crystal; symmetry; case; theory; remark; energy of formation [eV per atom]
BaPbAl₄O₈; Pm; -; r2SCAN meta-GGA; -; -3.08
Y2GeMoO8; I-4; -; DFT (PBEsol); -; -2.74
Cr₂GaN; R3m; -; PET-OMat-S (machine-learned potential); -; -0.33
Lu₂Sc₄Al₂N; I4/mmm; -; HSE06 hybrid DFT; -; -0.69
Hf₂TaS₃Se₃; R3; two-dimensional crystal, 1 layer thick; HSE06+D3(BJ); doubtful: it includes the strain energy of another functional's geometry; -1.28
Ti₄C₃S; P6₃/mmc; -; r²SCAN+D3(BJ); -; -1.29
SrMoW₅S₈; P1; -; MACE-MPA-0 (machine-learned potential); -; -0.72
Li6AsSb; P-6m2; -; rVV10; doubtful: it includes the strain energy of another functional's geometry; -0.67
CdZn₂S₂Te; Imm2; -; MACE-MPA-0 (machine-learned potential); -; -0.63
Ni₂Cu₃In₅; Cm; -; r2SCAN meta-GGA; -; -0.10
TaCoCuAl; F4̄3m; -; r2SCAN meta-GGA; -; -0.25
Au₈AgIn₂; Immm; -; WC; doubtful: it includes the strain energy of another functional's geometry; -0.07
LiCuAg₃Zn₄; Imm2; -; DFT-LDA; doubtful: it includes the strain energy of another functional's geometry; -0.08
MgPt₅Zn₄; P4/mmm; -; r2SCAN meta-GGA; -; -0.69
Mg₄Zr₅; I4/mmm; -; vdW-DF3-opt1; doubtful: it includes the strain energy of another functional's geometry; 0.05
ZrTi2AgN; P4/mmm; -; DFT (PBEsol); -; -0.87
Ti2V2CN3; R-3m; -; DFT (PBEsol); -; -1.31
Cs₂CaCl₂IBr; Cmcm; -; HSE06 hybrid DFT; -; -2.18
Ta₂Nb₂As₃P₅; P1; -; optB88-vdW; doubtful: it includes the strain energy of another functional's geometry; -0.60
TiFeAs; P6̄2m; -; r2SCAN meta-GGA; -; -0.57
Ti₂SiAsTe₂; P4̄m2; two-dimensional crystal, 1 layer thick; r²SCAN-L; doubtful: it includes the strain energy of another functional's geometry; -0.63
Zr₃VN₄; Pm3̄m; -; DFT (PBEsol); not the ground state; -1.69
La₃IrNi₂Zn₃; P6̄2m; -; DFT (PBEsol); -; -0.40
HAlTeO₅; C2/c; -; SevenNet-0+D3(BJ) (machine-learned potential); -; -1.58
SrAu2AgAl2; P-3m1; -; DFT (PBEsol); -; -0.54
Zr₄Al; I4/m; -; DFT (PBEsol); -; -0.19
CoPtZn2; Fm-3m; -; PET-OMat-S (machine-learned potential); -; -0.27
HfFeIrGa; F4̄3m; -; DFT (PBEsol); -; -0.59
VFeMo6B8; Cm; -; BEEF-vdW; doubtful: it includes the strain energy of another functional's geometry; -0.48
FeRu₃Al₁₂; Amm2; -; HSE06 hybrid DFT; -; -0.51
HfZr₂Co₉; R3̄m; -; PET-OMat-S (machine-learned potential); -; -0.27
V₁₀Co; C2/m; -; HSE06 hybrid DFT; doubtful: it includes the strain energy of another functional's geometry; -0.02